{"compound": "diamond cubic Si", "system": "Au(Si)–Sn(Si) complex, total spin moment of 1 μB in the 0 charge state and 0 μB in the -1 charge state", "method": "DD-r2SCAN", "remark": "such barriers missed their lab check, and real ones can be far lower", "Marcus electron-capture barrier, q = 0 [eV]": 0.12, "Marcus hole-capture barrier, q = -1 [eV]": 0.75}